Compound & Space group & Functional & Cell volume per atom [A^3/atom] \\
\hline
CScSnTi & P3̄m1 & DFT (r2SCAN) & 16.5 \\
C₁₆H₁₂FeN₈ & C2/c & r2SCAN+rVV10 & 10.4 \\
Pt₃TiZn₂ & P4/mmm & DFT (r2SCAN) & 14.6 \\
CdCrInO₄ & Imma & r2SCAN+U & 12.6 \\
CoFeRb₂Se₄ & Fddd & r2SCAN+rVV10 & 28.3 \\
YMg2Al9 & R-3m & DFT (r2SCAN) & 18.6 \\
CeNPb & P4/nmm & DFT (r2SCAN) & 22.6 \\
F₆RhSr & R3̄ & DFT (r2SCAN) & 15.4 \\